We ran HSE06 on r²SCAN geometries on an O atom (bonded to 1 In, 2 Ga and 1 Zn at 1.89 to 2.27 Å) in InGaZnO₄ (amorphous, low density, 4.75 g/cm³) (defect-free, melt-quenched sample 3) (remark: such values missed their lab check; a learned potential made the glass) and found that its quadrupole coupling C_Q of ¹⁷O is -3.38 MHz.